Calculated properties

perovskite compound KTaO₃, (111) film at 0% biaxial strain, space group Pm-3m by PBEsol (remark: not checked against measurements) -> strain energy relative to the stress-free cell 0.0 meV per formula unit, mean in-plane stress (positive if tensile) 0.0 GPa
perovskite compound KNbO₃, (111) film at -2% biaxial strain, space group R3m by r2SCAN+rVV10 (remark: not checked against measurements) -> strain energy relative to the stress-free cell 46.6 meV per formula unit, mean in-plane stress (positive if tensile) -6.3 GPa